First-principles data

According to r²SCAN, a-Pr0.7Be0.3O1.35 on an InGaAs2 substrate (remark: a learned potential made the glass; this method failed its lab check) has an insulator mass density ρ of 5.920 g/cm3 and an optical permittivity of the dielectric of 3.983.
At the r²SCAN level, a-Ga0.9Ti0.1O1.55 on a 4H-SiC substrate (remark: a learned potential made the glass) shows an insulator mass density ρ of 4.865 g/cm3 and an optical permittivity of the dielectric of 3.555.
At the r²SCAN level, amorphous In0.8Ti0.2O1.6 on GaN (remark: a learned potential made the glass) shows an insulator mass density ρ of 5.986 g/cm3 and an optical permittivity of the dielectric of 4.390.
At the r²SCAN level, amorphous Zn0.6Ba0.4O1 on GaN (remark: a learned potential made the glass) shows an insulator mass density ρ of 5.106 g/cm3 and an optical permittivity of the dielectric of 3.579.